compound, symmetry, system, theory, remark, ΔEf [eV]
tetragonal Cd1 S3 Zn2, I-4m2, "neutral O interstitial defect (O_i), supercell size: 30 atoms, reference: pure elements", DFT (PBE), doubtful: it includes the strain energy of another functional's geometry, 0.4